At the r2SCAN+rVV10 level, tetragonal SnMgDy in No. 139 (remark: 4f levels left out) shows a calculated electronic band gap of 0.00 eV.
According to r2SCAN+rVV10, monoclinic ZrSe2Cl2 in No. 12 has a calculated electronic band gap of 1.11 eV.
At the r2SCAN+rVV10 level, triclinic AsS5Br in No. 1 shows a calculated electronic band gap of 2.14 eV.
At the HSE06 level, trigonal V2Sc4O9 in No. 165 shows a calculated electronic band gap of 2.92 eV.
At the HSE06 level, rhombohedral HfSrP2 in No. 166 shows a calculated electronic band gap of 0.00 eV.
At the an optimally tuned hybrid with spin-orbit coupling level, trigonal Bi2SrO6 in No. 162 shows a calculated electronic band gap of 3.28 eV. Experimentally, it has an optical gap of 1.93 eV (diffuse reflectance).
At the HSE06 level, cubic Ba3AsN in No. 221 shows a calculated electronic band gap of 0.68 eV.
According to HSE06, monoclinic HfEuF7 in No. 4 has a calculated electronic band gap of 5.21 eV.
At the r²SCAN level, orthorhombic WYC2 in No. 62 shows a calculated electronic band gap of 0.00 eV.
According to HSE06, monoclinic BeAlSiO5H in No. 14 has a calculated electronic band gap of 7.52 eV.
According to r²SCAN, tetragonal Ag2BaSiS4 in No. 121 has a calculated electronic band gap of 1.41 eV. In experiments on it, the band gap is 2.2 eV (tetragonal).
At the HSE06 level, ZnBe3Se4 in P-43m shows a calculated electronic band gap of 3.56 eV.
At the r²SCAN level, tetragonal Fe3Ti5 in No. 123 shows a calculated electronic band gap of 0.00 eV.
According to DD-r2SCANH with spin-orbit coupling, orthorhombic Ag3AsSe4 in No. 31 has a calculated electronic band gap of 0.83 eV.
According to HSE06, rhombohedral La2PbBr2 in No. 166 has a calculated electronic band gap of 0.50 eV.
At the HSE06 level, orthorhombic As2Se5 in No. 43 shows a calculated electronic band gap of 2.44 eV.
At the HSE06 level, tetragonal MnAgCs2Cl6 in No. 139 shows a calculated electronic band gap of 0.52 eV.
At the r²SCAN level, orthorhombic CrThB4 in No. 55 shows a calculated electronic band gap of 0.00 eV.
At the r²SCAN level, orthorhombic Ru2CaB2 in No. 70 (NM calculation) shows a calculated electronic band gap of 0.00 eV.
According to HSE06, trigonal CuYSeS in No. 156 has a calculated electronic band gap of 2.20 eV.
At the HSE06 level, rock-salt PbSe shows a calculated electronic band gap of 0.72 eV. Experimentally, it has a band gap of 0.26 eV (NaCl type, at L).
At the r2SCAN+U level, tetragonal MnPrO4 in No. 141 (remark: 4f levels left out) shows a calculated electronic band gap of 1.84 eV.
At the r2SCAN+D4 level, alpha-As2Te3 in C2/m shows a calculated electronic band gap of 0.54 eV. In experiments on it, the band gap is 1.0 eV (298 K).
According to HSE06, tetragonal GaCd2AgSe4 in No. 121 has a calculated electronic band gap of 1.44 eV. In experiments on GaCd2AgSe4 (phase not stated), the band gap is 1.7 eV (293 K, approximate value).